Crystal & Case & Method & Remark & Result \\
\hline
bilayer of GaSe-type In2SeTe (Se-In-In-Te from the bottom) on GaSe-type In2SeTe (Te-In-In-Se from the bottom) sliding from AbbA BaaB to AbbA CbbC stacking & stacking notation starts at the bottom, capitals mark anions & r2SCAN+rVV10 & not checked against measurements & peak interlayer shear stress (out of AbbA CbbC stacking) 391 MPa \\
antiparallel MgCl₂/SnS₂ heterobilayer (MgCl₂ on top) sliding from AbC AcB to AbC BaC stacking & sites labeled bottom to top, uppercase for anions and lowercase for cations, strained to the same lattice parameter & DFT (LDA) & not checked against measurements & peak shear stress τ_max, sliding from the AbC AcB stacking 242 MPa \\
antiparallel bilayer of GaSe-type AlSe on GaSe sliding from AbbA BaaB to AbbA CbbC stacking & sites labeled bottom to top, uppercase for anions and lowercase for cations, strained to the same lattice parameter & r2SCAN+rVV10 & not checked against measurements; the shear stress is rough & peak interlayer shear stress (out of AbbA BaaB stacking) 255 MPa \\